Within HISS+SOC, S<sub>Te</sub> in a sheet of Te<sub>2</sub>W (1 of 24 replaced) is found to have a computed maximum gap around the Fermi energy of 1.159 eV and a computed HOMO-LUMO gap of 1.159 eV.

Within DFT (r2SCAN), Li substituting for Co in delafossite PdCoO2 (R-3m) (1 in 7) is found to have a near-Fermi-level density of states (DOS, window half-width ≈ 0.4 eV) of 0.424 states/eV per atom, a spin polarization near the Fermi level of -20.10 % and a highest spin moment of any atom of 0.088 Bohr magnetons.

Within DFT (r2SCAN), C<sub>4</sub>Hf<sub>2</sub>NbTi (R3m) is found to have a near-Fermi-level density of states (DOS, window half-width ≈ 0.2 eV) of 0.224 states/eV per atom.

Neutral V<sub>Cd</sub> (site 2 of 5) in Cd<sub>5</sub>PbS<sub>2</sub>Se<sub>4</sub> (Cm) (36-atom cell, chemical potentials of the pure elements) was studied in DFT (r2SCAN), where its energy of formation equals 2.21 eV.

Within r2SCAN+rVV10, the (100) surface of CrCu8 (I4/mmm) (7.6 Å film) is found to have a workfunction of 4.55 eV.

Al<sub>Zn</sub> in LaPt<sub>4</sub>Zn (Cmmm) (1 of 6 replaced) was studied in DFT (r2SCAN), where its near-Fermi-level density of states (DOS, window half-width ≈ 0.4 eV) equals 0.381 states/eV per atom.

Within PET-OMat-S+D3(BJ) (machine-learned potential), neutral V<sub>Al</sub> in Al<sub>2</sub>SSe<sub>2</sub> (I4<sub>1</sub>md) (30-atom cell, chemical potentials of the pure elements) is found to have an energy of formation of 3.38 eV.

Au<sub>Ir</sub> in IrRhY<sub>2</sub> (Fm-3m) (1 of 8 replaced) was studied in vdW-DF2, where its near-Fermi-level density of states (DOS, window half-width ≈ 0.4 eV) equals 0.487 states/eV per atom.